First-principles data

According to r²SCAN+rVV10, zinc blende GaN co-doped with 16.7% Sr and 16.7% Ge on the cation sites (zero pressure, one Ga32Sr8Ge8N48 SQS) has a volume per cation of 25.10 Å^3.
According to r²SCAN + T-matrix and Boltzmann transport, the Ga_C defect in 3C-SiC in F-43m, #216 (charge state +1, 2 unpaired electrons, free-carrier scattering neglected, defect concentration 1 × 10²⁰ cm⁻³) (remark: this method missed its lab check on dopants that give free carriers; the defect's scattering is probably a little low; leaves out scattering by the defect's spin or reorientation; may not be converged in the phonon mesh; rough, as its electronic state depends on the k-points) has a kL (T = 200 K) of 219 W/(m·K), a kL (T = 400 K) of 135 W/(m·K) and a kL (T = 600 K) of 101 W/(m·K).
According to binary-encounter-Bethe (BEB) theory on G0W0 levels//ωB97X-D3(BJ), gaseous W(vinyl)Cl5 (name: pentachloro(vinyl)tungsten) (remark: not checked against measurements) has a total electron-impact ionization cross section at 100 eV of 26.5 Å², a total electron-impact ionization cross section at 200 eV of 20.4 Å², a total electron-impact ionization cross section at 500 eV of 11.7 Å² and a total electron-impact ionization cross section at 1000 eV of 7.04 Å².
At the r²SCAN level, a Zn atom (bonded to 5 O; 3.86 Å from the defect) at an O vacancy with one H 3.9 Å away (charge -1; as H on metal; the missing O was bonded to 1 In, 2 Ga and 1 Zn; the metals nearest to the vacant site are Zn at 1.5 Å, Ga at 1.8 Å, Ga at 2.1 Å, Zn at 2.6 Å and In at 3.6 Å) in amorphous mixed oxide of indium, gallium and zinc in the atomic proportions 2:3:1 (remark: such values missed their lab check; a learned potential made the glass; metals trap two of the electrons, and in HSE06 such forms are almost never as stable as charge +1; the sign means little, as η is near 1) shows a ⁶⁷Zn quadrupolar coupling constant C_Q of 18.4 MHz and an asymmetry parameter η of the electric field gradient tensor of 0.93.
According to r²SCAN, B trapped at a vacancy of Mo in AlMo3 in Pm-3n, #223 (B in a 11Mo+1Al shell, one Al atom on an Mo site, vacancy-formation cost included, α-rhombohedral B and elemental Mo as reservoirs) (remark: not checked against measurements) has an E_sol (no ZPE) of 2.60 eV.
According to HSE, the Pt_C defect in diamond (C) (charge -1, spin 3/2, about Td symmetry, nucleus: Pt with 4 C at 1.88 Å, part of the defect and with the most spin) has an integrated spin magnetization in the atom's Voronoi volume of 0.908 electrons, a s-projected spin magnetization within the atom's PAW sphere of -0.007 electrons, a PAW-sphere p spin population of the atom of 0.144 electrons and a d-orbital spin population in the atom's PAW sphere of 0.566 electrons.
At the r²SCAN on HSE06 geometries level, the (Au_Si–In_Si) defect complex in diamond cubic Si in Fd-3m, #227 (charge -1, spin 1/2, about Cs symmetry, nucleus: Si with 4 Si at 2.32 to 2.36 Å, 4.7 Å from the atom with the most spin, mean of 2 alike) shows an integrated spin magnetization in the atom's Voronoi volume of 0.018 electrons.
According to r²SCAN on HSE06 geometries, C on O's site next to C on O's site in HfO2 in Pca21 (charge +1, spin 1/2, on the O site with 4 Hf at a mean 2.18 Å and the O site with 4 Hf at a mean 2.18 Å, about C1 symmetry, nucleus: C with 1 C at 1.31 Å and 4 Hf at 2.23 to 2.58 Å, part of the defect and with the most spin) (remark: the electron may be partly the host's own) has an integrated spin magnetization in the atom's Voronoi volume of 0.302 electrons.
According to r²SCAN, the (Ga_Zn–Zn_Ga) defect complex in ZnGaInO4 in P2/m, #10 (ordered cations, spin moment of 1 μB in the +1 charge state and 0 μB in the 0 charge state, with the 0 state in a metastable geometry) (remark: one charge would lose its carrier to a band; such energies were too low in their lab check) has a vertical PL energy, conduction band electron captured by the defect at q = +1 of 1.46 eV and a vertical optical ionization energy, hole to the valence band, initial charge state +1 of 0.33 eV.
According to r²SCAN + transition-state theory with a kT/h prefactor, a regular O atom near the interface of SiO2 on Si0.75Ge0.25(001) strained to Si (0.5 Å into the amorphous SiO2 from interface 1, total charge +1, reaction: H in a bond of the channel → H on the interface's O) (remark: one path at one site in one model; not checked against measurements) has a log10(k_rev/s⁻¹) with zero-point energy correction at 125 °C of -0.6 and a log10(k_rev/s⁻¹) with zero-point energy correction at 400 °C of 5.1.
At the DD-PBE0 on HSE06 geometries level, the (Al_Mg–V_Mg) defect complex in B1 MgO (charge +1, spin 1, about C2v symmetry, nucleus: Mg with 6 O at 2.04 to 2.15 Å, 2.15 Å from the atom with the most spin, mean of 4 alike) shows a ²⁵Mg NQCC of 3.90 MHz and an integrated spin magnetization in the atom's Voronoi volume of -0.005 electrons.
According to RPBE//rev-vdW-DF2, the reaction Rh(hfac)(CO)2* → Rh(CO)2* + hfac* on Rh(211) precovered with 5.6 NH per nm² (1.78 nm² cell, hfac: hexafluoroacetylacetonate) (remark: a lower path may have been missed; DFT didn't follow the whole path; the top lies below the separated reactants or products) has a transition-state energy referenced to the vapour-phase reactant of 0.18 eV.
According to DD-r²SCAN, the (Ca_Al–V_Al) defect complex in wurtzite AlN (M_tot = 2 μ_B at q = +2, M_tot = 1 μ_B at q = +1) (remark: the same atoms are lower as another defect; such values missed their lab check) has a ΔE_rel at q = +2, initial geometry q = +1 of 0.86 eV, a Huang–Rhys factor for lattice relaxation after the charge-state change +1 → +2, evaluated in charge state +2 of 14, an effective phonon energy ħΩ in charge state +2, along the +2/+1 configuration coordinate of 53 meV, a ΔE_rel at q = +1, initial geometry q = +2 of 0.82 eV, a Huang–Rhys factor for lattice relaxation after the charge-state change +2 → +1, evaluated in charge state +1 of 13 and an effective phonon energy ħΩ in charge state +1, along the +2/+1 configuration coordinate of 54 meV.
According to r²SCAN, Ru in Fm-3m, #225 (stretched along [111] with all other stress components relaxed to a constant 4 GPa hydrostatic pressure, stress and strain in excess of their hydrostatic values) (remark: past the first instability in r2SCAN) has a true stress at 5% elongation of 27.3 GPa, a true stress at 7.5% elongation of 37.4 GPa, a true stress at 10% elongation of 45.1 GPa, a true stress at 12.5% elongation of 50.4 GPa, a true stress at 15% elongation of 53.6 GPa and a true stress at 17.5% elongation of 55.1 GPa.
At the LDA on r²SCAN+rVV10 geometries level, a shorted MIM capacitor with a wurtzite GaN(0001) layer and SrMoO3(001) electrodes (MoO2 termination) (ferroelectric thickness 8 cation layers, mismatch strain applied to the cubic perovskite SrMoO3, abrupt junctions, one domain) (remark: not checked against measurements; a band edge is near the Fermi level in r2SCAN+rVV10, so carriers may spill into the film) shows an out-of-plane internal field E_int in the film (positive if parallel to the polarization) of -6.0 MV/cm.
According to rev-vdW-DF2, the band of the rock of CH3 bonded to N (the highest in wavenumber of 4 such; one mode per cell) at the reacting site after the step SiMe3(NMe2) → SiMe3* + NMe2* on clean (110) surface of copper (simulation cell of 1.1 nm²) (remark: not checked against measurements; the product may have lower forms) has an out-of-plane IR intensity per cell of 0.7 km/mol.
At the G0W0@ωB97X-D3(BJ)//ωB97X-D3(BJ) level, gaseous NiFCl (name: chlorofluoronickel) (remark: not checked against measurements) shows a BE of occupied level 7 (levels counted from the highest, degeneracies grouped) of 14.2 eV, a BE of occupied level 8 (levels counted from the highest, degeneracies grouped) of 14.4 eV, a BE of occupied level 9 (levels counted from the highest, degeneracies grouped) of 15.1 eV, a BE of occupied level 10 (levels counted from the highest, degeneracies grouped) of 16.5 eV, a BE of occupied level 11 (levels counted from the highest, degeneracies grouped) of 16.8 eV and a BE of occupied level 12 (levels counted from the highest, degeneracies grouped) of 17.1 eV.
According to TASK, a Ga vacancy near the SiO2/GaN(1-100) interface (depth 6.2 Å in GaN from interface 2, 4 N nearest neighbours) (remark: one site in one model; a broken-symmetry spin state; the same calculation in HSE06 missed its lab check) has an effective U for charge state 0 of 0.84 eV.
According to rev-vdW-DF2, the reaction AlCl3* → AlCl2* + Cl* on Al-terminated RuAl(100) precovered with 1.9 dmbd per nm² (1.61 nm² cell, dmbd: 2,3-dimethylbutadiene) (remark: the saddle has no imaginary mode on a rigid slab; the layer rearranges into a higher form than its reference, and a lower one may exist) has an Al–Cl distance in the transition state, breaking bond of 4.21 angstrom, a Q_ads^TS (Bader, net) of -0.61 e and a ZPE difference between transition state and initial state of -0.02 eV.
At the LAK on r²SCAN geometries level, an O atom (bonded to 3 Ga; 2.82 Å from the defect) at an O vacancy (charge 0; the missing O was bonded to 2 Ga and 1 Zn; nearest metals Ga at 1.4 Å, Ga at 1.6 Å, Zn at 2.3 Å, Ga at 2.8 Å and Ga at 3.2 Å) in a-Ga-Zn-O (cation ratio Ga:Zn = 5:1) (remark: such values missed their lab check; a learned potential made the glass) shows a C_Q (e²qQ/h) of ¹⁷O of 4.89 MHz.
According to r²SCAN ΔSCF, a C atom (bonded to 5 Ti at 2.00 to 2.11 Å; 2.0 Å from the defect's centre; 2.2 Å into the electrode from the electrode's other outer plane) at a Ti vacancy (4.1 Å into the electrode from the electrode's outer plane) in a stack of Ti3AlC(001)/m-HfO2(001)/Ti3AlC(001) stack (remark: atoms' shifts narrowly missed their lab check; one small model of the interface; the stack's own moments are left out) has a change in the same atom's C 1s binding energy on introducing the defect of -0.39 eV.
According to r²SCAN+rVV10, CH4 adsorbed on H-terminated Ge(110), with one H on each top Ge atom (adsorbed without dissociation, 0.74/nm²) has a shortest nonbonded distance from C of the adsorbed species to Ge of the substrate surface of 3.94 angstrom and a largest change in d(C–H) from the free to the adsorbed molecule of 0.001 angstrom.
According to vdW-DF2, EtOH adsorbed on bare Nb(110) (coverage 0.81 per nm², intact) (remark: at best metastable, as a reacted form is lower in r2SCAN+rVV10) has a shortest O-Nb bond length between adsorbate and surface of 2.51 angstrom.
According to DD-r²SCAN, the (Ga_Si–S_O) defect complex in quartz (SiO2) in P3221, #154 (lowest-energy configuration for each charge state) (remark: the supercell may bias an open shell's anisotropy; not checked against measurements) has an algebraically smallest eigenvalue of Pij, the elastic dipole tensor, in the 0 charge state (positive if the crystal expands) of 1.3 eV, a middle principal value of the elastic dipole tensor Pij at q = 0 (positive = expands the crystal) of 4.7 eV and a maximum eigenvalue of the elastic dipole tensor Pij for q = 0 (positive = expansive) of 10.2 eV.